DFT results

r2SCAN+rVV10 gives Pt2RhTe6 (P-31m) (remark: metallic, and in good metals electrons carry most of the heat) a bulk over shear modulus of 1.62, a longitudinal sound speed of 3.40 km/s, a transverse sound speed of 1.98 km/s, a mean sound speed of 2.19 km/s, a Debye temperature of 224 K and a minimum lattice thermal conductivity of 0.48 W/(m K).

r²SCAN gives Ba2MgPd2 (No. 12) a permittivity at 633 nm (ε1) of -0.81 and a permittivity at 633 nm (ε2) of 12.

r2SCAN+rVV10 predicts that Na4NdSm3Se8 (No. 166) has a formation energy of -2.0 eV/atom.

r²SCAN gives TiCr3Ga2C2 (No. 156) a formation energy of -0.3 eV/atom.